Simulation summary

CuPt2Rh (space group Pmmm, #47), on the lattice of CoPt2Cu / SevenNet-0 (machine-learned potential) (remark: without LO-TO splitting) / highest Γ-point phonon frequency 203 cm-1
Cu2MgSr (space group R-3m, #166) / HISS (remark: without LO-TO splitting) / highest Γ-point phonon frequency 279 cm-1